Calculations on orthorhombic Ti-Co-Pt-Al compound TiCoPtAl [Pmma] with EAM (force field) yield a lowest zone-centre optic mode frequency (negative when imaginary) of 77.25 cm^-1.

With PBEsol, we obtain for tetragonal neptunium platinum germanide NpPt2Ge2 [I4/mmm] (remark: not the ground state) a lowest zone-centre optic mode frequency (negative when imaginary) of 54.80 cm^-1.

Calculations on monoclinic Ca-Ga-Al compound Ca3Ga4Al2 [C2/m] with PET-MAD-S 1.6 (machine-learned potential) yield a lowest zone-centre optic mode frequency (negative when imaginary) of 61.13 cm^-1.

Calculations on Ag2MgI4 [Cmmm] with PET-OMAD-S+D3(BJ) (machine-learned potential) yield a lowest zone-centre optic mode frequency (negative when imaginary) of 25.57 cm^-1.

With PBEsol, we obtain for tetragonal Ni-Sn compound Ni5Sn2 [P4/mmm] a lowest zone-centre optic mode frequency (negative when imaginary) of 100.2 cm^-1.

Calculations on ZnSnO3 [Amm2] with PBEsol yield a lowest zone-centre optic mode frequency (negative when imaginary) of -28.43 cm^-1.

With PBEsol, we obtain for trigonal Sb2 Te1 Y3 [P-3m1] a lowest zone-centre optic mode frequency (negative when imaginary) of 82.92 cm^-1.

With PET-OMat-S (machine-learned potential), we obtain for rhombohedral silver manganese vanadium telluride Ag3Mn3VTe8 [R-3m] a lowest zone-centre optic mode frequency (negative when imaginary) of 23.83 cm^-1.